DFT (PBE) predicts that In3Pd5 (space group Pbam) (-0.5% biaxial strain in the (010) plane) has a distance from Pd to its farthest first-shell neighbor of 3.433 Å and an out-of-plane strain normal to (010) of 0.493 %.
DFT (PBEsol) gives PdCoGe2 (space group Pmn2_1) (+3% uniaxial strain along [100]) a distance from Pd to its farthest first-shell neighbor of 2.939 Å and a mean strain normal to the load axis of -1.206 %.
DFT (PBEsol) gives ordered Pd2Ge0.5Si0.5 (space group C2/m) (-3.6% biaxial strain in the (001) plane) a distance from Pd to its farthest first-shell neighbor of 3.153 Å and an out-of-plane strain normal to (001) of 5.214 %.
DFT (PBEsol) predicts that PdSb2 (space group C2/c) (-3.6% biaxial strain in the (001) plane) has a distance from Pd to its farthest first-shell neighbor of 2.581 Å and an out-of-plane strain normal to (001) of 3.944 %.
DFT (r2SCAN) gives Pd2GeIn (space group C222) (at 7.5 GPa) a distance from Pd to its farthest first-shell neighbor of 2.934 Å and a relative change in volume ΔV/V0 of -5.898 %.
DFT (PBE) gives Ag2PdSn (space group Pm) (+2% biaxial strain in the (001) plane) a distance from Pd to its farthest first-shell neighbor of 3.190 Å and an out-of-plane strain normal to (001) of -2.131 %.
DFT-LDA gives Ni2PdPtSi4 (space group Pm) (-2% biaxial strain in the (010) plane) a distance from Pd to its farthest first-shell neighbor of 2.817 Å and an out-of-plane strain normal to (010) of 2.627 %.
DFT (r2SCAN) predicts that PdPtSi2 (space group Pmc2_1) has a distance from Pd to its farthest first-shell neighbor of 2.926 Å.
DFT (PBEsol) predicts that PdCo3 (space group Imm2) (-1.2% biaxial strain in the (010) plane) has a distance from Pd to its farthest first-shell neighbor of 2.558 Å and an out-of-plane strain normal to (010) of 0.741 %.
DFT (PBEsol) gives Pt3PdSi4 (space group Amm2) (+2% uniaxial strain along [010]) a distance from Pd to its farthest first-shell neighbor of 2.552 Å and a mean strain normal to the load axis of -0.754 %.
DFT (r2SCAN) predicts that Ni2PdCoSi8 (space group Cm) (-1.6% biaxial strain in the (001) plane) has a distance from Pd to its farthest first-shell neighbor of 2.466 Å and an out-of-plane strain normal to (001) of 1.902 %.
DFT (PBE) predicts that NiPdGeSi (space group Pmm2) (at 1.5 GPa) has a distance from Pd to its farthest first-shell neighbor of 2.849 Å and a relative change in volume ΔV/V0 of -1.044 %.
DFT (PBE) predicts that SnCd3HgPd3 (space group Pm) (-1% biaxial strain in the (100) plane) has a distance from Pd to its farthest first-shell neighbor of 3.484 Å and an out-of-plane strain normal to (100) of 1.027 %.
DFT (PBE) gives Cu5Pd (space group C2/m) (-0.8% biaxial strain in the (010) plane) a distance from Pd to its farthest first-shell neighbor of 2.704 Å and an out-of-plane strain normal to (010) of 0.811 %.
DFT (PBEsol) gives Pt5Pd4Fe2Mn (space group Pmm2) (-1% uniaxial strain along [010]) a distance from Pd to its farthest first-shell neighbor of 2.752 Å and a mean strain normal to the load axis of 0.384 %.
rVV10 predicts that PdSeS (space group Pca21) (-0.75% biaxial strain in the (001) plane) has a distance from Pd to its farthest first-shell neighbor of 2.503 Å and an out-of-plane strain normal to (001) of 0.310 %.